First-principles data

Cu2O(100) with 5.6×10¹⁴ cm⁻² bridging OH (copper native oxide model), reaction HfCl4 → HfCl3* + Cl* at a full inhibitor layer of bis(dimethylamino)dimethylsilane (bound by SiMe2(NMe2)2 + H* → SiC4H12N* + C2H7N; 1.4 per nm²), less one molecule per cell,, cell footprint 1.43 nm² / rev-vdW-DF2//r2SCAN+rVV10 (remark: not checked against measurements; in the adsorbed product the ligand only bridges to the surface) / ΔE_rxn (separated reactants → adsorbed products) -1.50 eV
native cobalt oxide, modelled as wurtzite CoO(0001) with 5.7 bridging OH/nm², reaction MoO2Cl2 → MoO2Cl* + Cl* at a full inhibitor layer of aniline (bound by aniline + OH* → C6H6N* + H2O; 3.6 per nm²), cell footprint 1.40 nm² / optB88-vdW//r2SCAN+rVV10 (remark: not checked against measurements; this method nearly closes the oxide's gap) / ΔE_rxn (separated reactants → adsorbed products) -1.89 eV
amorphous SiO2 with 4.1×10¹⁴ OH/cm², reaction [C8H17O3P]H* + MoCl5 → [C8H17O3P]MoCl4* + HCl at a full inhibitor layer of octylphosphonic acid (bound by OctPO3H2 + OH* → PC8H18O3* + H2O; 4.1 per nm²), less one molecule per cell,, cell footprint 1.45 nm² / optB88-vdW//r2SCAN+rVV10 (remark: not checked against measurements; a chelated product may be lower; one patch of a glass that a learned potential made; the reference layer relaxed to a lower form; the slab has a lower form) / reaction energy from the separated reactants to the separated products 0.86 eV
amorphous WO3 with 4.1 OH per nm² (a model of tungsten's native oxide), reaction C4H10O3P* + H2O → BuPO3H2 + OH* at a full inhibitor layer of butylphosphonic acid (bound by BuPO3H2 + OH* → PC4H10O3* + H2O; 1.4 per nm²), 1.46 nm² cell / HSE06-D3(BJ)//r2SCAN+rVV10 (remark: r2SCAN+rVV10 missed its lab check on layers' densities and losses; one patch of a glass that a learned potential made) / ΔE_rxn (separated reactants → adsorbed products) 0.04 eV / reaction energy from the separated reactants to the separated products 1.31 eV / ΔE_des (gaseous product) 1.27 eV
clean Co(0001), reaction Hf(MeCp)2Me2 → Hf(MeCp)Me2* + MeCp* (Hf(MeCp)2Me2 = dimethylbis(methylcyclopentadienyl)hafnium), cell footprint 1.47 nm² / rev-vdW-DF2//r2SCAN+rVV10 (remark: not checked against measurements) / ΔE_rxn (separated reactants → adsorbed products) -2.16 eV
a-Si3N4 with 4.3 F/nm² and 4.3 NH/nm², reaction N-H* + Ru(dmbd)(CO)3 → N-Ru(CO)3(dmbd·H)* (Ru(dmbd)(CO)3 = tricarbonyl(2,3-dimethylbutadiene)ruthenium), cell footprint 1.16 nm² / HSE06-D3(BJ)//r2SCAN+rVV10 (remark: not checked against measurements; its edge-sharing tetrahedra may be unusually reactive; one patch of a glass that a learned potential made; the slab has a lower form) / ΔE_rxn (separated reactants → adsorbed products) -0.18 eV
clean (100) surface of TiN, reaction C2H5S* → C2H5* + S* at a full inhibitor layer of diethyl sulfide (bound by Et2S → C2H5S* + C2H5*; 2.2 per nm²), cell footprint 1.78 nm² / r2SCAN+rVV10 (remark: this method missed its lab check on layers' densities and losses; the products may lie far above their lowest places; the reference surface relaxed to a lower form) / energy change of reaction, with the products still adsorbed 0.56 eV
aminated (001) surface of monoclinic HfO2 with bridging NH2 and OH densities of 3.8 and 3.8 nm⁻², respectively, reaction O-H* + HfCl4 → O-HfCl3* + HCl at a full inhibitor layer of butanethiol (bound by BuSH + NH2* → C4H9S* + NH3; 3.8 per nm²), less one molecule per cell,, cell footprint 1.06 nm² / HSE06-D3(BJ)//r2SCAN+rVV10 (remark: not checked against measurements; the slab has a lower form) / reaction energy from the separated reactants to the separated products -0.46 eV
distorted cubic TaN(100), bare, reaction MoO2Cl2 → MoO2Cl* + Cl* at a full inhibitor layer of pyridine (bound by pyridine → C5H4N* + ½ H2; 5.2 per nm²), less one molecule per cell,, cell footprint 1.54 nm² / r2SCAN+rVV10 (remark: not checked against measurements; the ideal slab's distortion is peculiar to this cell) / ΔE_rxn (separated reactants → adsorbed products) -3.33 eV
amorphous MoO3 with 4.1 × 10¹⁴ OH/cm² (model of Mo native oxide), reaction O-H* + Ru(EtCp)(dmpd) → O-Ru(EtCp)* + Hdmpd (Ru(EtCp)(dmpd) = (2,4-dimethylpentadienyl)(ethylcyclopentadienyl)ruthenium), cell footprint 1.46 nm² / r2SCAN+rVV10 (remark: not checked against measurements; one patch of a glass that a learned potential made) / reaction energy from the separated reactants to the separated products -0.47 eV
clean Ir(111), reaction MoO2Cl2 → MoO2Cl* + Cl* at a full inhibitor layer of (dimethylamino)trimethylsilane (bound by SiMe3(NMe2) → SiC5H14N* + ½ H2; 1.9 per nm²), cell footprint 1.59 nm² / optB88-vdW//r2SCAN+rVV10 (remark: not checked against measurements; the inhibitors move aside, over an unknown barrier) / ΔE_rxn (separated reactants → adsorbed products) -1.18 eV
bare NiSi(010), in the setting Pnma, whose b is the shortest axis, reaction Hf(NEtMe)4 → Hf(NEtMe)3* + NEtMe* (with further changes of bonds; Hf(NEtMe)4 = tetrakis(ethylmethylamido)hafnium), 2.26 nm² cell / optB88-vdW//r2SCAN+rVV10 (remark: not checked against measurements; other bonds change too; the slab has a lower form) / reaction energy to the adsorbed products relative to the separated reactants (annealed surface) -1.58 eV
Si(100)-(2×1), with one NH2 and one H on each dimer, and every NH2 on the same side of the row, reaction N-H* + MoCl5 → N-MoCl4* + HCl, 1.18 nm² cell / rev-vdW-DF2//r2SCAN+rVV10 (remark: not checked against measurements; other bonds change too; the adsorbed by-product has given its proton to another atom) / ΔE_rxn (separated reactants → adsorbed products) -1.23 eV / ΔE_des (gaseous product) 0.70 eV
bare W(110), reaction [C8H17S]* + MoCl5 → Cl* + [C8H17S]MoCl4* at a full inhibitor layer of 1-octanethiol (bound by OctSH → C8H17S* + ½ H2; 6.1 per nm²), less one molecule per cell,, 1.48 nm² cell / r2SCAN+rVV10 (remark: not checked against measurements) / ΔE_rxn (separated reactants → adsorbed products) -4.04 eV
clean Ru(0001), reaction Ru(tmm)(CO)3 → Ru(tmm)(CO)2* + CO* (Ru(tmm)(CO)3 = tricarbonyl(trimethylenemethane)ruthenium) at a full inhibitor layer of (dimethylamino)dimethyl(octyl)silane (bound by SiMe2(nOct)(NMe2) → SiC12H28N* + ½ H2; 1.9 per nm²), cell footprint 1.57 nm² / optB88-vdW//r2SCAN+rVV10 (remark: not checked against measurements) / ΔE_rxn (separated reactants → adsorbed products) -2.38 eV
GaN(0001), with OH on three in four of the top Ga atoms and H2O on the rest, reaction MoCl5 → MoCl5* (in which the surface's O-H bond parts), 1.05 nm² cell / r2SCAN+rVV10 (remark: not checked against measurements; the polar slab has an unscreened field; the slab has a lower form) / ΔE_rxn (separated reactants → adsorbed products) -1.44 eV